Simulation summary

compound & symmetry & case & theory & remark & result & observed \\
\hline
TiCu₇ & Fm3̄m & - & optB86b-vdW & - & density of states within about 0.2 eV of the Fermi level 0.734 states/eV per atom; spin polarisation near the Fermi level 53.21 %; largest spin moment on one atom 0.494 μB & - \\
KTiTe₂ & R3m & at the lattice parameters of KZrTe₂ & DFT-r2SCAN & doubtful: the cells may be in different spin or electronic states, so their differences needn't come from the stated change & density of states within about 0.2 eV of the Fermi level 0.626 states/eV per atom; mean Fermi velocity 0.982 10⁵ m/s; elastic constant C11 37.27 GPa; elastic constant C12 27.77 GPa; elastic constant C13 10.07 GPa; elastic constant C33 54.55 GPa & - \\
LiTi₃O₆ & Cm & - & DFT-PBEsol & - & density of states within about 0.2 eV of the Fermi level 0.527 states/eV per atom; spin polarisation near the Fermi level 55.69 %; largest spin moment on one atom 0.377 μB & - \\
CoNi₇ & Fm3̄m & (001) biaxial strain, ε = -1.5% & MVS & - & density of states within about 0.2 eV of the Fermi level 1.382 states/eV per atom; spin polarisation near the Fermi level -83.46 %; largest spin moment on one atom 1.937 μB & - \\
Ti₂MoNi & P4/mmm & - & revTPSS & - & density of states within about 0.2 eV of the Fermi level 0.930 states/eV per atom; mean Fermi velocity 2.969 10⁵ m/s & - \\
Fe₃Ni₂ & P3̄m1 & at the lattice parameters of Al₃Ni₂ & DFT-PBEsol & - & density of states within about 0.2 eV of the Fermi level 1.167 states/eV per atom; spin polarisation near the Fermi level -75.79 %; largest spin moment on one atom 2.854 μB & unstrained Fe0.6Ni0.4 (alloy, Fm-3m): ordered moment = 2.44 μB (polycrystal, for Fe, 298 K, disordered, neutron scattering) \\
TlNa₂AgO₂ & I4/mmm & - & DFT-r2SCAN & - & density of states within about 0.2 eV of the Fermi level 0.032 states/eV per atom & - \\
K₂TcFCl₅ & I4mm & - & DFT-r2SCAN & - & density of states within about 0.2 eV of the Fermi level 1.289 states/eV per atom & - \\